Calculated properties

Calculations on hexagonal Ca₂HgCuP₂ in P6̄m2 with r2SCAN yield a density of 5.396 g/cm³, a mean distance to the nearest neighbour of 2.626 Å, a lattice constant a of 4.163 Å, a lattice constant c of 8.329 Å and a mean distance from the Hg site to its 3 nearest neighbours of 2.404 Å. With PET-MAD-S 1.6+D3(BJ) (machine-learned potential), we obtain for tetragonal lithium gallium disulfide (LiGaS₂) in P4̄m2 an elastic constant C44 of 26.65 GPa, a Poisson's ratio (Hill average) of 0.296, a longitudinal speed of sound in a polycrystal of 5.277 km/s, a transverse speed of sound in a polycrystal of 2.839 km/s and an elastic Debye temperature of 351.4 K. With PBE0-1/3+SOC, we obtain for orthorhombic Cd₂Hg₂S₃Se in Amm2 a calculated smallest direct gap of 2.158 eV. Calculations on trigonal MgScCuP₂ in P3m1 with HSE06 (remark: doubtful) yield a calculated band gap of 0.2 eV. With PET-MAD-S 1.6 (machine-learned potential), we obtain for tetragonal Ba₂LiCu in P4/mmm a lowest optical phonon at the zone centre (negative if imaginary) of 46.64 cm⁻¹. Calculations on hexagonal cobalt monoaluminide (CoAl) in P6/mmm with PBEsol yield a net magnetic moment of 0.3 μB per atom. Calculations on monoclinic Mg₂CdHgZn₂Te₆ in P2 ((001)-plane biaxial strain: -1.2%) with HSE06 yield a lattice constant a of 4.495 Å, a lattice constant b of 10.06 Å, a lattice constant c of 7.617 Å, a density of 6.063 g/cm³, a mean distance to the nearest neighbour of 2.756 Å and a shortest distance from Mg to its first shell of neighbours of 2.789 Å. Calculations on Mg2GeSiN4 in I-4 with PBEsol yield a formation energy of -1.0 eV per atom. Calculations on trigonal ZrSSe in P3m1 with vdW-DF yield a volume of 27 Å³ per atom. Calculations on SnSi3 in R-3m (-1.5% biaxial strain in the (0001) plane) with PBEsol yield an energy relative to the unstrained cell of 5.231 meV/atom and a mean in-plane stress, positive in tension of -2.430 GPa. With PBEsol, we obtain for Na3AsSe4 in I-43m a hole mass (harmonic mean over directions) of 0.721 m_e, a shear modulus (Hill average) of 4.92 GPa, a Young's modulus (Hill average) of 13.79 GPa, an elastic constant C11 of 38.68 GPa and an elastic constant C12 of 15.17 GPa. With v2-sregTM, we obtain for orthorhombic Ga₂Al₃Sb₅ in Imm2 a calculated band gap of 1.0 eV.